crystal; symmetry; case; method; remark; result
α-TeO2; P41212; Gd on Te's site; HSE06 hybrid DFT; -; "distance from the Gd atom to its nearest neighbour, O (charge -1) 2.24 Å; displacement of the Gd atom from the lattice site (charge -1) 0.46 Å"
YAG (Y3Al5O12); Ia-3d; Gd on Y's site; DD-RSH-CAM; this charge state isn't settled; "distance from the Gd atom to its nearest neighbour, O (charge +2) 2.31 Å; displacement of the Gd atom from the lattice site (charge +2) 0.23 Å; distance from the Gd atom to its nearest neighbour, O (charge -1) 2.34 Å; displacement of the Gd atom from the lattice site (charge -1) 0.10 Å"
MgAl2O4 spinel; -; Gd(Mg) defect; r2SCAN meta-GGA; -; "distance from the Gd atom to its nearest neighbour, O (charge 0) 2.06 Å; displacement of the Gd atom from the lattice site (charge 0) 0.24 Å"